Calculated properties

When FeNaO8Se2 (C2/m, No. 12) is calculated with DFT-r2SCAN, the ρ_calc is 3.78 g/cm3, the ΔE vs. competing phases is -15 meV/atom and the cohesive energy is 3.90 eV atom⁻¹.

When F6LuTl (P-6m2, No. 187) is calculated with r²SCAN+rVV10, the ρ_calc is 9.18 g/cm3 and the cohesive energy is 4.71 eV atom⁻¹.

When tantalum dioxychloride (Cmcm, No. 63) is calculated with r²SCAN+rVV10, the ρ_calc is 6.54 g/cm3, the ΔE vs. competing phases is 9 meV/atom and the cohesive energy is 6.52 eV atom⁻¹.

We ran r²SCAN+U on F6Fe2Na (P312, No. 149) and found that its ρ_calc is 3.52 g/cm3.

We ran DFT-PBEsol on Bi3CuSm5 (P6_3/mcm, No. 193) and found that its ρ_calc is 9.85 g/cm3 and its DOS(E_F) is 1.00 per eV per atom.

When Co3NiZr2 (R-3m, No. 166) is calculated with DFT-r2SCAN, the ρ_calc is 8.26 g/cm3, the ΔE vs. competing phases is 36 meV/atom, the cohesive energy is 5.30 eV atom⁻¹ and the DOS(E_F) is 0.86 per eV per atom.

We ran r²SCAN+U on BaMgO2 (P4/mmm) and found that its ρ_calc is 5.03 g/cm3.

When O8W3Zn2 (R3m, No. 160) is calculated with DFT-r2SCAN, the ρ_calc is 9.02 g/cm3, the ΔE vs. competing phases is 105 meV/atom and the cohesive energy is 5.68 eV atom⁻¹.

We ran DFT-r2SCAN on Sn2Ta (Fddd, No. 70) and found that its ρ_calc is 10.36 g/cm3, its ΔE vs. competing phases is 47 meV/atom, its cohesive energy is 4.82 eV atom⁻¹ and its DOS(E_F) is 0.51 per eV per atom.

When Fe6GaGe (P4/mmm, No. 123) is calculated with DFT-r2SCAN, the ρ_calc is 8.18 g/cm3, the ΔE vs. competing phases is -1 meV/atom, the cohesive energy is 4.44 eV atom⁻¹ and the DOS(E_F) is 0.45 per eV per atom.

We ran DFT-PBE on NaS8Zr4 (F-43m, No. 216) and found that its ρ_calc is 3.42 g/cm3, its ΔE vs. competing phases is 33 meV/atom, its cohesive energy is 5.41 eV atom⁻¹ and its DOS(E_F) is 0.31 per eV per atom.

When Cu12Li5Ni3 (R3m, No. 160) is calculated with DFT-r2SCAN, the ρ_calc is 7.02 g/cm3, the ΔE vs. competing phases is 36 meV/atom, the cohesive energy is 3.39 eV atom⁻¹ and the DOS(E_F) is 0.39 per eV per atom.

We ran r²SCAN+rVV10 on Ag2Br6Tc (R-3, No. 148) and found that its ρ_calc is 5.56 g/cm3, its ΔE vs. competing phases is -10 meV/atom and its cohesive energy is 2.95 eV atom⁻¹.

When CuGaITe (P3m1, No. 156) is calculated with r²SCAN+rVV10, the ρ_calc is 5.66 g/cm3 and the cohesive energy is 3.07 eV atom⁻¹.

When NaCu2P (C2/m) is calculated with DFT-PBEsol, the ρ_calc is 4.42 g/cm3 and the DOS(E_F) is 0.02 per eV per atom.

Experimentally, BaSe3 (P-421m) has a density of 5.52 g/cm³ (BaS3 type, X-ray powder diffraction). We ran r²SCAN+rVV10 on barium triselenide (P-42_1m, No. 113) and found that its ρ_calc is 5.52 g/cm3, its ΔE vs. competing phases is -43 meV/atom and its cohesive energy is 3.85 eV atom⁻¹.

We ran DFT-PBE on AlCrO4Rb2 (C2, No. 5) and found that its ρ_calc is 3.95 g/cm3, its ΔE vs. competing phases is 143 meV/atom and its cohesive energy is 4.70 eV atom⁻¹.

When CsZn4BiAs2 (P4/mmm) is calculated with r²SCAN+rVV10, the ρ_calc is 6.32 g/cm3, the ΔE vs. competing phases is 59 meV/atom, the cohesive energy is 2.28 eV atom⁻¹ and the DOS(E_F) is 0.06 per eV per atom.

When LiMnO2Rb (P-4m2, No. 115) is calculated with DFT-r2SCAN, the ρ_calc is 3.67 g/cm3 and the ΔE vs. competing phases is 42 meV/atom.

We ran r²SCAN+rVV10 on AgO2Tl (R-3m, No. 166) and found that its ρ_calc is 8.91 g/cm3, its ΔE vs. competing phases is 4 meV/atom and its cohesive energy is 3.39 eV atom⁻¹.

When Mn2N2Ni (I4/mmm, No. 139) is calculated with DFT-r2SCAN, the ρ_calc is 6.72 g/cm3, the ΔE vs. competing phases is -3 meV/atom, the cohesive energy is 4.61 eV atom⁻¹ and the DOS(E_F) is 0.32 per eV per atom.

When NaBeP (P4/nmm) is calculated with r²SCAN+rVV10, the ρ_calc is 2.24 g/cm3, the ΔE vs. competing phases is 20 meV/atom and the cohesive energy is 3.42 eV atom⁻¹.

We ran r²SCAN+U on NiTeO4 (I41md) and found that its ρ_calc is 6.33 g/cm3.

Experimentally, FeCl3 (molysite, R-3) has a density of 2.904 g/cm³. We ran r²SCAN+U+rVV10 on ferric chloride (Im-3, No. 204) and found that its ρ_calc is 2.95 g/cm3.